Simulation summary

| Crystal | Symmetry | Theory | Result |
|---|---|---|---|
| RbPbInBr6 | P-31c | r2SCAN+rVV10 | Rb 4p PDOS per atom integrated over occupied states 6.0; Rb 4p-band center vs. VBM (occupied states) -9.25 eV; Pb 6s PDOS per atom integrated over occupied states 2.0; Pb 6s-band center vs. VBM (occupied states) -6.08 eV; Pb 6p PDOS per atom integrated over occupied states 1.3; In 5s PDOS per atom integrated over occupied states 0.9 |
| Mn2PdPt3 | Pmc21 | DFT-r2SCAN | average atomic basin volume of manganese from Bader analysis 10.2 Å3; average atomic basin volume of palladium from Bader analysis 15.7 Å3; average atomic basin volume of platinum from Bader analysis 17.8 Å3 |